Computed values

* elementary step cyclo[CH2CH2CH2CH2CH2CH]* → cyclo[CH2CH2CH2CH2CHCH]* + H* on the Pt(111) surface: RPBE//rev-vdW-DF2 intrinsic activation energy of the surface step, from the adsorbed reactant 0.66 eV
* product-complex minimum on the gas-phase potential energy surface for the protolysis TaH3Br2 + H2 → TaH4Br + HBr, singlet: PW6B95-D3(BJ)//ωB97X-D3(BJ) (remark: not checked against measurements) H − H(separated reactants) at 298 K 157.7 kJ mol⁻¹